DFT results

formula	symmetry	system	experimental value	functional	remark	CBM effective mass [m0]
tetragonal Al2SSe2	I41md	-3.6% uniaxial strain along [110]	-	BLYP	-	0.30
monoclinic TaNa2CsSe3O	Cm	at 3 GPa	-	PBEsol	-	1.49
cubic SiN2	Pa-3	+2.4% uniaxial strain along [001]	-	r2SCAN	-	0.62
triclinic C8H8OS2	P-1	-	-	PBEsol+D3(BJ)	doubtful	6.27
tetragonal AgLi3Sr4Te4F4	I-42m	-	-	r2SCAN	-	0.35
PF3	Ama2	+0.75% biaxial strain in the (100) plane	-	PBEsol+D3	-	1.74
tetragonal NbTlNa2O4	I-42m	+1% biaxial strain in the (110) plane	-	optB86b-vdW	-	0.67
orthorhombic SnLi8GeO8	Amm2	-	-	LDA+U	-	0.59
AuCd2GaS4	I-42m	-	-	mBJ	-	0.21
1T-PtS2	-	+1% biaxial strain in the (10-10) plane	-	GLLB-SC	doubtful	0.32
orthorhombic AlKO2	-	+1.6% biaxial strain in the (001) plane	-	PBEsol	-	0.42
Na3Ba3Sb2Bi	P-62m	-	-	BLYP	-	0.11
tetragonal Cu2SrO2	I41/amd	+1% biaxial strain in the (001) plane	-	PBEsol	-	0.39
15R-SiC	R3m	+0.75% shear strain between [11-20] and [1-100]	unstrained SiC (15R, R3m): electron mass = 1 m_e	r2SCAN	doubtful	0.35
Ba2BiTaO6	Pmm2	-1% uniaxial strain along [010]	-	PBEsol	doubtful	1.13
monoclinic WBi2O6	C2/m	-	-	r2SCAN	-	2.67